First-principles data

## (10-10) InTeS2 surface (R-3m, rhombohedral), 4.4 Å film
HSE results
remark: doubtful: it includes the strain energy of another functional's geometry
surface energy per unit area: 0.43 J/m2

## ZrS2I2, Se substituting for I in a sheet, 1 in 12
r²SCAN results
VBM depth below vacuum: 6.31 eV

## Zr7C3N4 (C2/m), neutral N interstitial, 42-atom cell
r²SCAN results
max. displacement of host atoms: 0.169 Å

## (10-10) HfTaN2 surface (P-3m1, trigonal), 10.3 Å film
r²SCAN results
work function: 2.85 eV